B1 MgO, technetium at the magnesium position (Tc$_\text{Mg}$), net spin 3 μB at charge +2 and 2 μB at charge +1
functional: DD-r2SCAN
remark: such values missed their lab check
vertical photoluminescence energy for electron capture at charge +2: 3.36 eV
E$_{abs}$ for electron photoemission to the conduction band from q = +1 (vertical): 5.88 eV
vertical photoluminescence energy for hole capture at charge +1: 2.74 eV
vertical optical ionization energy, hole to the valence band, initial charge state +2: 5.26 eV

3C-SiC (F-43m) with Mn on 3.12% of the C sites (1.5×10²¹ cm⁻³), periodic array of neutral dopants, at the undoped r2SCAN lattice, site symmetry m, no spin-orbit coupling
functional: HSE06 on r2SCAN geometries
remark: not checked against measurements; another form is close in energy, and other methods may prefer it
calculated ε̄_d(maj) − E$_V$ of the in-gap Mn d level, majority spin: 0.36 eV
calculated lower edge of the majority-spin in-gap Mn d band relative to the VBM: -0.45 eV
calculated top of the majority-spin Mn d level in the gap above the valence band edge: 0.93 eV
percent occupancy of the majority-spin Mn d level in the forbidden gap: 100 %
percentage of the majority-spin Mn d level in the gap residing on Mn: 56 %